{"compound": "Ruddlesden-Popper Sr2HfO4", "space_group": "I4/mmm", "method": "HSE06@PBE", "calculated minimum vertical band gap [eV]": 5.662}
{"compound": "Cs2SnCdBr3Cl3", "space_group": "Pmmm", "method": "MACE-MPA-0 (machine-learned potential)", "compression modulus [GPa]": 22}
{"compound": "TaNbCN", "space_group": "P4/mmm", "system": "-1.2% equibiaxial strain in (100)", "method": "BLYP", "mean density of states in a window of roughly ±0.2 eV centred on E_F [states/eV per atom]": 0.442, "Fermi velocity averaged over the Fermi surface [10⁵ m/s]": 7.759, "elastic strain energy [meV/atom]": 5.796, "mean in-plane normal stress in the tension-positive convention [GPa]": -6.495}
{"compound": "ZnCd3S4", "space_group": "Cm", "system": "uniaxial strain ε = +3% along [001]", "method": "PBE+D3(BJ)", "elastic strain energy [meV/atom]": 3.405, "uniaxial stress (tension positive) [GPa]": 1.548}